Calculated properties

optB88-vdW//r2SCAN+rVV10 run on clean ruthenium (0001) surface, reaction thiophene → C4H3S* + H* (by C-H scission), in-plane cell area 1.01 nm² (remark: r2SCAN+rVV10 missed its lab check on barriers) finished: surface reaction barrier starting from the adsorbed state = 0.90 eV, apparent barrier (transition state vs. separated reactants) = -1.54 eV
HSE06 on r2SCAN+rVV10 geometries run on polar orthorhombic Hf0.5Zr0.5O2 (space group Pca2₁), (111) film, biaxial strain ε = +2%, one Hf16Zr16O64 quasirandom cell, lowest-lying unconstrained +P to −P path found, 32 f.u. (remark: not checked against measurements; the saddle is unconfirmed) finished: barrier height for polarization switching = 11.5 meV per formula unit
HSE06 run on diamond cubic silicon (space group Fd-3m, no. 227), complex of substitutional Au and substitutional In (AuSi–InSi), net spin moment: 2 μB for charge 0, 1 μB for charge -1 (remark: the spin is unsure; such barriers missed their lab check, and real ones can be far lower) finished: nonradiative electron capture barrier in the Marcus approximation, charge state 0 before capture = 0.24 eV, Eb (Marcus), hole capture, q = -1 = 0.48 eV
r2SCAN-D4//ωB97X-D3(BJ) run on gaseous Ga(C5Me5)Me2, name: dimethyl(pentamethylcyclopentadienyl)gallium (remark: not checked against measurements) finished: IE_v = 7.06 eV, AIE (cation rearranges) = 6.58 eV, electron affinity (adiabatic, anion rearranged) = 0.21 eV, vertical photodetachment energy of the anion in its rearranged form = 1.13 eV
DD-RSH-CAM + a hydrogenic model with r2SCAN's band mass run on rhombohedral ZnInGaO4 (indium gallium zinc oxide) (space group R3m, no. 160), Sn incorporated on the In sublattice (SnIn) (remark: the host's gap may be too wide; this method missed its lab check) finished: trap level Et − Ev (1+/0) = 4.44 eV, trap depth Ec − Et (1+/0) = 0.03 eV
transition-state theory on optB88-vdW//r2SCAN+rVV10 run on amorphous Si3N4 with 4.3 NH2 and 4.3 NH per nm², (dimethylamino)dimethyl(3,3,3-trifluoropropyl)silane adsorbed, 1.16 nm² cell (remark: not checked against measurements; one patch of a glass that a learned potential made; the slab has a lower form) finished: Arrhenius parameter Ea of molecular desorption at 250 °C = 0.95 eV, log10 of the molecular desorption rate constant in s⁻¹ at 150 °C = 7.4, log10 of the molecular desorption rate constant in s⁻¹ at 250 °C = 9.6, log10 of the molecular desorption rate constant in s⁻¹ at 350 °C = 11.1, log10 of the molecular desorption rate constant in s⁻¹ at 450 °C = 12.1
scalar-relativistic Hartree-Fock run on an isolated pair of neutral Mn and Au atoms, lowest electronic state found, relative to the separate atoms (remark: not checked against measurements) finished: interatomic potential energy U(r) at r = 0.3 Å = 10841.5 eV, interatomic potential energy U(r) at r = 0.35 Å = 7193.7 eV, interatomic potential energy U(r) at r = 0.4 Å = 4883.3 eV, interatomic potential energy U(r) at r = 0.45 Å = 3429.4 eV, interatomic potential energy U(r) at r = 0.5 Å = 2477.7 eV, interatomic potential energy U(r) at r = 0.6 Å = 1350.5 eV
r2SCAN+rVV10 run on single Ni atom on freestanding h-BN monolayer with a 21.8° tilt grain boundary of pentagon-heptagon (5-7) pairs containing B-B bonds (remark: this method missed its lab check) finished: −ΔE_ads at the most stable site, relative to the free atom = 1.49 eV, energy of the transition state for crossing the sheet, with the free atom as zero = -0.05 eV, most favourable site energy per Ni atom relative to bulk Ni = 3.36 eV, saddle-point energy for Ni permeation through the sheet, relative to bulk Ni = 4.80 eV, energy at the global minimum site vs. adatom on the pristine sheet = -0.83 eV, energy relative to an adatom on the pristine sheet at the transition state for passing through = 0.61 eV
HSE06 run on C on Sn's site in free-standing monolayer 1T-SnS2 (remark: a further charge may be stable; a charge is only barely stable) finished: charge state with the lowest formation energy at midgap EF = 0.00 e, upper end of the range of stable charges = 2 e, lowest stable charge state = -1 e
HISS run on Si dangling bond (backed by three Si) near the interface of HfO2/SiO2 on Si(001) (model 2), 0.6 Å into the Si from interface 1, the upper (001) face of Si against SiO2, total charge 0, reaction: Si• + H2 → Si-H + H (remark: one path at one site in one model; the same calculation in HSE06 missed its lab check) finished: energy barrier from the initial state to the transition state = 1.11 eV
ωB97M-V//ωB97X-D3(BJ) run on reaction BH2(NH3)⁺(g) → BH(NH3)(g) + H⁺(g) (remark: not checked against measurements; a ground state's spin is unsure) finished: dissociation energy at 0 K = 11.99 eV
DD-r2SCAN run on cubic diamond (carbon), substitutional Tc (TcC), charge-state-specific ground-state geometry finished: relaxation volume in charge state +1 with the Fermi level at the valence band maximum = 13.3 Å³, relaxation volume (charge state +1, electron reservoir at the CBM) = 14.1 Å³, linear strain dependence of the formation energy under in-plane biaxial tension on (001), defect charge +1, Fermi level pinned at the valence band edge = -693 meV/%, formation energy strain slope, uniaxial tension ∥ [110], q = +1, EF − E_VBM = 0 = -343 meV/%
one-shot HSE06 on r2SCAN+rVV10 orbitals and geometries run on isolated TiO2(100) slab of 8 cation layers cleaved from bulk anatase (I41/amd), (2×1) surface cell of 72 Å², 7 HF adsorbed per side (remark: not checked against measurements; some molecules are loosely bound and turn easily; sensitive to the arrangement of H) finished: ionization energy shift with respect to the bare film (referenced to the bulk band edge, average of both faces) = 1.07 eV
RPBE//rev-vdW-DF2 run on CH3NCH2* → CH2NCH2* + H* on Ir(111) finished: forward barrier Ea,fwd, referenced to the adsorbed reactant = 0.91 eV, TS energy vs. gas-phase reactant = 0.07 eV
PBE0-D3(BJ)//ωB97X-D3(BJ) run on gas-phase ion-pair formation e⁻ + Zn(CH2Ph)Cl → Zn(CH2Ph)⁺ + Cl⁻ + e⁻ (remark: not checked against measurements) finished: thermochemical threshold at 0 K = 7.64 eV
transition-state theory on rev-vdW-DF2//r2SCAN+rVV10 run on clean tungsten (110) surface, reaction Hf(NMe2)4 → C8H23HfN4* + H* (by C-H scission; Hf(NMe2)4 = tetrakis(dimethylamido)hafnium) at a full inhibitor layer of C6H6 (bound by C6H6 → C6H5* + ½ H2; 2.7 per nm²), less one molecule per cell,, surface cell area 1.48 nm², p = 10 Pa (remark: not checked against measurements; assumes that the H is carried off; with estimated vibrations) finished: lg(r_net / s⁻¹) per site, competing pathways excluded, T = 150 °C = -0.8, lg(r_net / s⁻¹) per site, competing pathways excluded, T = 250 °C = -1.9, lg(r_net / s⁻¹) per site, competing pathways excluded, T = 350 °C = -2.7
r2SCAN-D4//ωB97X-D3(BJ) run on GeOF → GeO + F (gas phase) (remark: not checked against measurements) finished: dissociation energy at 0 K = 2.85 eV
r2SCAN run on 3C-silicon carbide, In incorporated on the C sublattice (InC) (remark: the spin is unsure) finished: number of unpaired electrons in the +4 charge state = 1, number of unpaired electrons in the 0 charge state = 1, number of unpaired electrons in the -1 charge state = 0.0, on-site magnetic moment of In in the +4 charge state, integrated over the PAW sphere = 0.20 μB, on-site magnetic moment of In in the 0 charge state, integrated over the PAW sphere = 0.23 μB
r2SCAN+rVV10 run on clean platinum (111) surface, reaction C5H14NSi* + H2O → SiMe3(NMe2) + OH* at a full inhibitor layer of (dimethylamino)trimethylsilane (bound by SiMe3(NMe2) → SiC5H14N* + ½ H2; 1.8 per nm²), in-plane cell area 1.67 nm² finished: dTS(H–C) of the bond formed in the reaction = 1.30 Å, dTS(O–H) of the bond cleaved in the reaction = 1.39 Å, dTS(C–Pt) of the bond cleaved in the reaction = 2.33 Å, dTS(N–Pt) of the bond cleaved in the reaction = 2.28 Å, lower bound on the saddle-point imaginary frequency = 1190 1/cm, zero-point energy correction to the transition-state energy relative to the separated reactants = -0.06 eV
ωB97M-V//ωB97X-D3(BJ) run on the gas-phase dissociative ionization e⁻ + Nb(NEt2) → Nb + NEt2⁺ (rearranged) + 2 e⁻ (remark: not checked against measurements) finished: thermochemical threshold at 0 K = 8.38 eV
r2SCAN run on amorphous In-Ga-Zn oxide (In:Ga:Zn = 2:1:2), Zn atom (bonded to 5 O; to 6 O without the defect; 2.81 Å from the defect) at interstitial H (charge +1; as a hydroxyl; nearest metals In at 2.5 Å, In at 2.7 Å, In at 2.8 Å, Zn at 2.8 Å and In at 2.9 Å) (remark: not checked against measurements; a learned potential made the glass; includes a lasting rearrangement of the glass; without the cell's charged background, about 0.2 eV higher per unit of positive charge; with the core hole its sign may differ) finished: Zn 1s binding energy shift without final-state effects, relative to the Zn average in the defect-free film = -0.18 eV, initial-state contribution to the Zn 1s binding energy shift, referenced to the same atom with no defect present = 0.11 eV
r2SCAN+rVV10 run on clean germanium (001) surface with a 2×1 reconstruction, neutral Ga atom on Ge's site, in-plane supercell area 1.28 nm² (remark: this method missed its lab check; may include the trapping of the dopant's carrier) finished: layer-9-to-top-layer segregation energy, negative values favour segregation = -0.32 eV, E(layer 2) − E(layer 9) = 0.10 eV, ΔE_seg (L9 → L3, trough site between dimer rows), <0 favourable = -0.10 eV, E_seg, 9th → 3rd layer, under a dimer row (negative if favorable) = -0.01 eV, layer-9-to-layer-4 segregation energy, inter-row position, negative values favour segregation = -0.05 eV, energy change on moving the atom from the ninth to the fourth layer, beneath a dimer row = 0.06 eV
LDA on r2SCAN+rVV10 geometries run on (La_Hf, V_O) defect pair at the 180° domain wall parallel to (110) in the polar orthorhombic Pca2₁ phase of Hf0.5Zr0.5O2, with the tetragonal pattern reversed and the polar layers in register, cations ordered in planes that alternate along c, charge +1, defect at (0, 0, 0) and (0.25, -0.25, 0.25) of the non-polar parent's cell, 3-fold O site, one defect per 74 Å² of wall, wall moving with oxygen crossing the cation plane (remark: not checked against measurements; depends on the cell's width) finished: barrier to domain-wall motion in the defect-free reference, same wall area = 0.257 eV
binary-encounter-Bethe (BEB) theory on Hartree-Fock orbitals with an ωB97M-V threshold run on gaseous Mo(O2CH), name: (formato)molybdenum (remark: not checked against measurements; Hartree-Fock's electronic state may differ from DFT's) finished: total cross section for ionization by electron impact at 8 eV = 0.0772 Å², total cross section for ionization by electron impact at 10 eV = 0.385 Å², total cross section for ionization by electron impact at 12 eV = 0.859 Å², total cross section for ionization by electron impact at 15 eV = 2.00 Å², total cross section for ionization by electron impact at 20 eV = 3.89 Å², total cross section for ionization by electron impact at 30 eV = 6.66 Å²